DFT results

a Si vacancy near the interface of pseudomorphic Si0.5Ge0.5 on Si(001), 2.1 Å into the Si0.5Ge0.5 from interface 1, at a site bonded to 2 Ge + 2 Si; hybrid DFT (HSE06) (remark: one site in one model; this method missed its lab check; includes rebonding); trap energy E_T − E_v in Si0.5Ge0.5 band-edge reference, vertical transition -1 → -2: 0.76 eV; relaxation energy after the vertical transition from charge -1 to -2: 0.34 eV; trap energy E_T − E_v in Si0.5Ge0.5 band-edge reference, vertical transition -2 → -1: 0.20 eV; relaxation energy after the vertical transition from charge -2 to -1: 0.22 eV; mass-weighted atomic displacement on charge capture or emission, ΔQ (-1/-2): 8.5 amu^½ Å
interstitial H near the interface of SiO2 on Si0.5Ge0.5(001) strained to Si, 2.1 Å into the Si0.5Ge0.5 from interface 1, bonded to 2 Si at charge +1, bonded to 1 Si at charge -1; hybrid DFT (HSE06) (remark: one site in one model; a metastable level; includes a wider rearrangement of the stack; this method missed its lab check; includes rebonding); trap energy E_T − E_v in Si0.5Ge0.5 band-edge reference, vertical transition +1 → 0: 0.76 eV; relaxation energy after the vertical transition from charge +1 to 0: 0.26 eV; mass-weighted atomic displacement on charge capture or emission, ΔQ (+1/0): 6.9 amu^½ Å